DFT results

r²SCAN run on LiTi63 (Fmm2) finished: mean atomic volume = 17 A^3/atom
HSE run on Zn4SeS3 (I-42m) finished: mean atomic volume = 21 A^3/atom
r2SCAN+rVV10 run on tetragonal Ca2LaN (P4/nmm, no. 129) finished: mean atomic volume = 29 A^3/atom
r²SCAN run on Hf2Ti3Si4 (P21/c) finished: mean atomic volume = 16 A^3/atom